First-principles data

BaMgPH (space group P6_3mc, hexagonal) by DFT-PBEsol => calculated energy band gap 1.2 eV